Computed values

[transition-state theory on optB88-vdW//r2SCAN+rVV10] amorphous HfO2 with 6.7 OH per nm², reaction HfCl4 → HfCl3* + Cl* at a full inhibitor layer of 1,2,4-triazole (bound by triazole + OH* → C2H2N3* + H2O; 4.2 per nm²), less one molecule per cell,, 1.19 nm² cell, gas at 10 Pa (remark: not checked against measurements; an unconfirmed saddle; one patch of a glass that a learned potential made; with estimated vibrations): activation energy for reaction out of the adsorbed state from the Arrhenius equation at 250 °C = 1.07 eV, log10 of the forward rate constant from the adsorbed state (s⁻¹) at 250 °C = 2.5, log10 of the reverse rate constant in s⁻¹ at 250 °C = 2.8, log10(r_fwd / s⁻¹) per site at 250 °C, reverse reaction neglected = 2.3
[transition-state theory on rev-vdW-DF2//r2SCAN+rVV10] bare TiN(100) surface, reaction [C4H9S]* + MoO2(acac)2 → acac* + [C4H9S]MoO2(acac) (MoO2(acac)2 = bis(acetylacetonato)dioxomolybdenum) at a full inhibitor layer of butanethiol (bound by BuSH → C4H9S* + ½ H2; 5.6 per nm²), less one molecule per cell,, 1.78 nm² cell, gas at 10 Pa (remark: not checked against measurements; a higher saddle may lie on the way; a structure isn't fully relaxed; from a constrained structure, not a true saddle; its electronic state is in doubt; the reference layer relaxed to a lower form; with estimated vibrations): activation energy for reaction out of the adsorbed state from the Arrhenius equation at 250 °C = 3.59 eV, log10 of the forward rate constant from the adsorbed state (s⁻¹) at 250 °C = -24.2
[transition-state theory on ωB97M-V//r2SCAN+rVV10] amorphous SiO2 with 4.1 OH per nm², reaction [C7H5O2]* + Ru(tmm)(CO)3 → [C7H5O2]Ru(tmm)(CO)2* + CO (Ru(tmm)(CO)3 = tricarbonyl(trimethylenemethane)ruthenium) at a full inhibitor layer of benzoic acid (bound by PhCOOH + OH* → C7H5O2* + H2O; 3.4 per nm²), less one molecule per cell,, 1.45 nm² cell, gas at 10 Pa (remark: not checked against measurements; an unconfirmed saddle; one patch of a glass that a learned potential made; the slab has a lower form; with estimated vibrations): activation energy for reaction out of the adsorbed state from the Arrhenius equation at 250 °C = 1.70 eV, log10 of the forward rate constant from the adsorbed state (s⁻¹) at 250 °C = -2.3, log10 of the reverse rate constant in s⁻¹ at 250 °C = 7.9, log10 of the reaction probability at 250 °C = -12.3